Calculated properties

When a neutral As-site vacancy (V_{As}) (site 1 of 4) in AlGa₃As₄ [P3m1, no. 156] (32-atom supercell, elemental reference states) is calculated with LDA (remark: doubtful: it includes the strain energy of another functional's geometry), the defect formation energy is 3.83 eV.
When Sb substituting for Se (Sb_{Se}) in AlAgSSe [R3m, no. 160] (+3% biaxial strain in the (0001) plane (indexed on the ordered cell), 1 in 7) is calculated with PBEsol, the theoretical HOMO-LUMO energy gap ΔE_HL is 0.000 eV.